RPBE//rev-vdW-DF2 run on reaction Al(iPr-amd)I2* → Al(iPr-amd)I* + I* on Al/Co-terminated CoAl(110), iPr-amd: N,N'-diisopropylacetamidinate (remark: an adsorbate has partly split; the program warned about an electronic state) finished: E_a from the adsorbed reactant = 0.15 eV
optB88-vdW//rev-vdW-DF2 run on reaction Ru(EtCp)(dmpd)* → Ru(dmpd)* + (EtCp)* on Ru(0001) precovered with 7.5 O per nm², 1.59 nm² cell, dmpd: 2,4-dimethylpentadienyl (remark: the same calculation in rev-vdW-DF2 missed its lab check on clean surfaces' barriers; DFT didn't follow the whole path) finished: E_a from the adsorbed reactant = 1.45 eV
optB88-vdW//rev-vdW-DF2 run on reaction Mo(CH3C(O)CC(CH3)O)(acac)2* → Mo(acac)2* + CH3C(O)CC(CH3)O* on Mo(110), acac: acetylacetonate (remark: the same calculation in rev-vdW-DF2 missed its lab check) finished: E_a from the adsorbed reactant = 0.66 eV
RPBE//rev-vdW-DF2 run on the reaction CHCNH2* → CCNH2* + H* on Ni/Si-terminated NiSi(111) finished: E_a from the adsorbed reactant = 2.00 eV, TS energy vs. gas-phase reactant = -0.48 eV
optB88-vdW//rev-vdW-DF2 run on dissociation of adsorbed Ta(CH3)3Cl into Ta(CH3)3* and Cl* on Si-terminated TaSi2(10-12) (remark: the same calculation in rev-vdW-DF2 missed its lab check) finished: E_a from the adsorbed reactant = 0.37 eV
rev-vdW-DF2 run on the reaction CCHC* → CHC* + C* on Rh(111) (remark: this method missed its lab check) finished: E_a from the adsorbed reactant = 1.13 eV
r2SCAN+rVV10//rev-vdW-DF2 run on dissociation of adsorbed SiClI3 into SiClI2* and I* on Si-terminated NiSi2(111) (remark: the same calculation in rev-vdW-DF2 missed its lab check) finished: E_a from the adsorbed reactant = 0.47 eV, TS energy vs. gas-phase reactant = -0.23 eV
RPBE//rev-vdW-DF2 run on the reaction chain-C6* → CCCCC* + C* on Al-terminated Al3Ta(110), chain-C6: a chain of bare carbon atoms finished: E_a from the adsorbed reactant = 1.49 eV
RPBE//rev-vdW-DF2 run on reaction TiCpCl2* → TiCpCl* + Cl* on Al-terminated Al3Ti(110) finished: E_a from the adsorbed reactant = 0.25 eV
RPBE//rev-vdW-DF2 run on reaction Rh(acac)(CO)2* → Rh(acac)(CO)* + CO* on Si-terminated MnP-type RhSi(011) (axes b < a < c), acac: acetylacetonate (remark: a lower path, on which other bonds change too, may exist) finished: E_a from the adsorbed reactant = 0.91 eV, TS energy vs. gas-phase reactant = 0.00 eV
r2SCAN+rVV10//rev-vdW-DF2 run on the reaction Ti(cyclo[CCHCHCHCHCH])* → Ti* + cyclo[CCHCHCHCHCH]* on Si-terminated C54-TiSi2(111) (remark: the same calculation in rev-vdW-DF2 missed its lab check; only an estimate, as no saddle converged) finished: E_a from the adsorbed reactant = 1.02 eV
RPBE//rev-vdW-DF2 run on dissociation of adsorbed CO2 into adsorbed CO and O on Ir(211) finished: E_a from the adsorbed reactant = 0.54 eV, TS energy vs. gas-phase reactant = 0.48 eV
RPBE//rev-vdW-DF2 run on elementary step *AlH(N(CH3)2) → *Al(N(CH3)2) + *H on the Al/Ni termination of NiAl(110) (remark: the top lies below the separated reactants or products) finished: E_a from the adsorbed reactant = -0.04 eV
optB88-vdW//rev-vdW-DF2 run on the reaction NH2N* → NHN* + H* on Mo/N-terminated β-Mo2N(001) (remark: the same calculation in rev-vdW-DF2 missed its lab check) finished: E_a from the adsorbed reactant = 0.76 eV
RPBE//rev-vdW-DF2 run on C2H6* → 2 CH3* on Si-terminated NbSi2(10-12) (remark: the reactant is unbound in this method, so this means little) finished: E_a from the adsorbed reactant = 2.49 eV
r2SCAN+rVV10//rev-vdW-DF2 run on reaction Al(acac)(CH3)* → Al(acac)* + CH3* on Al-terminated RuAl(100), acac: acetylacetonate (remark: the same calculation in rev-vdW-DF2 missed its lab check) finished: E_a from the adsorbed reactant = 1.81 eV
rev-vdW-DF2 run on formation of Cu(P(CH3)3)* and CH3C(O)CHC(CH2)O* from the adsorbed Cu(CH3C(O)CHC(CH2)O)(P(CH3)3) complex on Cu(111) (remark: this method missed its lab check; the top lies below the separated reactants or products) finished: E_a from the adsorbed reactant = 0.37 eV
r2SCAN+rVV10//rev-vdW-DF2 run on reaction Ti(CH3CH(CH3)O)(NH3)* → Ti(CH3CH(CH3)O)(NH2)* + H* on N/Ti-terminated TiN(100) (remark: the same calculation in rev-vdW-DF2 missed its lab check; the barrier may be too low, as DFT didn't follow the whole path) finished: E_a from the adsorbed reactant = 0.36 eV
RPBE//rev-vdW-DF2 run on reaction SiH* → H* + Si* on Si-terminated hexagonal MoSi2(10-11) finished: E_a from the adsorbed reactant = 0.63 eV
optB88-vdW//rev-vdW-DF2 run on dissociation of adsorbed HCN into adsorbed CH and N on Ni(111) (remark: the same calculation in rev-vdW-DF2 missed its lab check) finished: E_a from the adsorbed reactant = 1.23 eV, TS energy vs. gas-phase reactant = -0.32 eV
rev-vdW-DF2 run on PtCl2(CO)2(ads) → PtCl2(CO)(ads) + CO(ads) on PtSi(011) with Si termination, axes b < a < c (remark: this method missed its lab check; a pose with a barely broken bond is lower; it probably has a faster way to split; only an estimate, as no saddle converged) finished: E_a from the adsorbed reactant = 0.15 eV
optB88-vdW//rev-vdW-DF2 run on surface step AlH3(N(CH3)3)* → AlH3* + N(CH3)3* on the Al/Sc-terminated Al3Sc(111) surface (remark: the same calculation in rev-vdW-DF2 missed its lab check; it probably has a faster way to split) finished: E_a from the adsorbed reactant = 0.63 eV, TS energy vs. gas-phase reactant = -0.87 eV
rev-vdW-DF2 run on reaction Al(N(CH3)2)Cl* → AlCl* + N(CH3)2* on Al-terminated θ-CuAl2(001) (remark: this method missed its lab check; the surface itself rearranges) finished: E_a from the adsorbed reactant = 1.06 eV
r2SCAN+rVV10//rev-vdW-DF2 run on the reaction cyclo[C(CH2CH3)(SiI3)CHCHCHCH]* → (EtCp)* + SiI3* on Si-terminated CoSi2(111) (remark: the same calculation in rev-vdW-DF2 missed its lab check) finished: E_a from the adsorbed reactant = 0.83 eV, TS energy vs. gas-phase reactant = 0.00 eV
rev-vdW-DF2 run on surface reaction Ta(CH3)(NH)Cl2(a) → Ta(CH3)NCl2(a) + H(a) on the N termination of ε-TaN(10-11) (remark: this method missed its lab check; the barrier may be far too high, as the path may not begin at the reactant's lowest pose) finished: E_a from the adsorbed reactant = 1.00 eV
RPBE//rev-vdW-DF2 run on dissociation of adsorbed CHCNH2 into adsorbed CCNH2 and H on Co(0001) finished: E_a from the adsorbed reactant = 1.01 eV, TS energy vs. gas-phase reactant = -1.10 eV
r2SCAN+rVV10//rev-vdW-DF2 run on Al(CH3)2Cl(ads) → Al(CH3)Cl(ads) + CH3(ads) on mixed-terminated (Al/Ir) IrAl(110) (remark: the same calculation in rev-vdW-DF2 missed its lab check; only an estimate, as no saddle converged) finished: E_a from the adsorbed reactant = 0.23 eV, TS energy vs. gas-phase reactant = -1.97 eV